First-principles data

1. gaseous NbCl5(thf)⁻, doublet, anion of: pentachloro(tetrahydrofuran)niobium: ωB97X-D3(BJ) Hirshfeld charge on the Nb atom 0.57 e, least positive Hirshfeld charge on one Cl atom -0.35 e, most positive Hirshfeld charge on one Cl atom -0.32 e, Hirshfeld charge on the tetrahydrofuran ligand 0.07 e, Hirshfeld spin population on the Nb atom 0.80, lowest Hirshfeld spin population on one Cl atom 0.01
2. gaseous Nb(SiMe3)F4⁻, doublet, anion of: tetrafluoro(trimethylsilyl)niobium: ωB97X-D3(BJ) Hirshfeld charge on the Nb atom 0.65 e, Hirshfeld charge on the trimethylsilyl ligand -0.26 e, least positive Hirshfeld charge on one F atom -0.39 e, most positive Hirshfeld charge on one F atom -0.31 e, Hirshfeld spin population on the Nb atom 0.81, Hirshfeld spin population on the trimethylsilyl ligand 0.05
3. gaseous NbCl4(OSiMe3), name: tetrachloro(trimethylsiloxo)niobium: ωB97X-D3(BJ) Hirshfeld charge on the Nb atom 0.82 e, least positive Hirshfeld charge on one Cl atom -0.22 e, most positive Hirshfeld charge on one Cl atom -0.18 e, Hirshfeld charge on the trimethylsiloxo ligand -0.02 e